HgTeCl in P-1, two-dimensional crystal, 1 monolayer; DFT-LDA; ionization potential 5.6 eV
CaTl3 in Pm-3m; r²SCAN; cell parameter a 4.823 Å; ρ 9.667 g/cm^3; average nearest-neighbor distance 3.411 Å; smallest interatomic separation 3.411 Å [expt.: a = 4.804 Å (ordered Cu3Au type)]
Fr2LiInCl6 in Fm-3m; HSE; calculated max. energy gap near E_F 4.291 eV; calculated electronic gap between occupied and empty levels 4.291 eV
Fe2TlS2 in I4/mmm, neutral antisite S on the Tl sublattice (S_Tl), vs. pure elements, 25 atoms/cell; TM (remark: doubtful: it includes the strain energy of another functional's geometry); defect formation energy 0.7 eV
Cs4CdZnPb2 in C2/m; r²SCAN; calculated max. energy gap near E_F 0.622 eV; calculated electronic gap between occupied and empty levels 0.622 eV
Co3Ni4Al7 in Pm, neutral antisite Co on the Ni sublattice (Co_Ni) (site 1 of 4), vs. pure elements, 28 atoms/cell; PET-OMat-S (machine-learned potential); defect formation energy 0.1 eV
Zn5SeTe4 in Cm; Stillinger-Weber (force field); bulk modulus K 62 GPa
rutile IrO2, Lu substituting for Ir (Lu_Ir), substituted fraction x = 1/8; GGA-PBEsol; DOS within ~0.4 eV of E_F 0.504 states/eV per atom